DFT results

PBE run on Ta2Si4C7 (P-3m1) finished: heat of formation = -0.05 eV/atom
PBEsol run on AlV(OH)6 (P1) finished: theoretical energy band gap = 0.00 eV
PBE run on CsCaBi (P4/nmm) finished: net magnetization = 0.00 Bohr magnetons per atom
r²SCAN run on intermetallic NbBe12 (I4/mmm) finished: volume per atom = 8.7 Å³/atom